With transition-state theory on rev-vdW-DF2//r²SCAN+rVV10, we obtain for GaCl3 adsorbed on a full inhibitor layer of aniline (bound by aniline + OH* → C6H6N* + H2O; 4.2 per nm²) on amorphous HfO₂ with 6.7 OH per 100 Å² of surface (in-plane cell area 1.19 nm², pressure of the gas 10 Pa) (remark: not checked against measurements; one patch of a glass that a learned potential made; with estimated vibrations) a log10(equilibrium coverage) of the molecularly adsorbed species at 250 °C, as a fraction of sites and with reactions neglected of -5.3.